Calculated properties

Formula  Space group  System  Functional  Remark  Result
In2AlPAs2  Cm  -  DFT-r2SCAN  -  volume 25.6 Å³/atom
monoclinic Cs2Al2As2S  C2/m  at 8 GPa  DFT-r2SCAN  -  computed smallest direct gap 2.000 eV
orthorhombic CsRb2MgBr5  Immm  +1.5% biaxial strain in the (100) plane  DFT-HSE06  -  computed band gap 4.94 eV
Ca3BAsO3  P63/mmc  -  DFT-PBEsol  -  computed smallest direct gap 2.264 eV
cubic Ca3GaO  Pm-3m  -0.8% biaxial strain in the (001) plane  DFT-PBEsol  doubtful  lowest optical phonon at the zone centre (negative if imaginary) 108.3 cm⁻¹
rhombohedral InGa2  R-3m  -  OFR2  -  density of states within about 0.2 eV of the Fermi level 0.368 states/eV per atom; mean Fermi velocity 11.03 10⁵ m/s
monoclinic TaMo2N  C2/m  -  DFT-HSE06  -  bulk modulus 307 GPa
hexagonal ZrAg3  P63/mmc  -  EAM (force field)  -  volume 18.4 Å³/atom
cubic baria  F-43m  -  LAK  doubtful: it includes the strain energy of another functional's geometry  energy relative to the P63/mmc structure 54.16 meV/atom
trigonal W3VC2Si2  P3m1  -  PBEsol+SOC  -  density of states within about 0.2 eV of the Fermi level 0.570 states/eV per atom
orthorhombic CaCuZn2Sn  Fmm2  -  DFT-r2SCAN  doubtful: it relaxed to a cell whose proportions differ from the given one's by over 8%  computed band gap 0.00 eV
monoclinic zinc gallium sulfide  C2/m  -  DFT-HSE06  doubtful: it includes the strain energy of another functional's geometry  formation energy -0.78 eV/atom
rhombohedral ordered Ga0.8Al0.2As0.2Sb0.8  R3m  -  PET-OMAD-S (machine-learned potential)  -  formation energy -0.14 eV/atom
triclinic Cd2Mg3ZnSe6  P1  -  MACE-MPA-0 (machine-learned potential)  -  shear modulus (Hill average) 17.28 GPa; Young's modulus (Hill average) 45.97 GPa; Poisson's ratio (Hill average) 0.331; longitudinal speed of sound in a polycrystal 4.025 km/s; transverse speed of sound in a polycrystal 2.025 km/s; elastic Debye temperature 224.0 K
monoclinic W3Al2Si4  C2  -  DFT-PBEsol  -  bulk modulus 213 GPa
orthorhombic Ti3Cu2NiGaAl2  Amm2  -  HSE12s  -  density of states within about 0.2 eV of the Fermi level 0.439 states/eV per atom